## K$_2$GaF$_5$ in P4/mmm, tetragonal
SG4 results
shear modulus (Hill average): 10.93 GPa
Young's modulus (Hill average): 28.46 GPa
elastic constant C11: 40.54 GPa
elastic constant C12: 4.59 GPa
elastic constant C13: 11.36 GPa

## Pb$_2$CdSnSe$_4$ in R3m, rhombohedral
r2SCAN results
volume: 27.2 Å³ per atom